DFT results

With r2SCAN, we obtain for amorphous Hf1O1.71N0.19 on GaSb (remark: a learned potential made the glass; this method failed its lab check) an insulator mass density ρ of 9.211 g cm⁻³ and an electronic contribution to the insulator's dielectric constant of 4.431.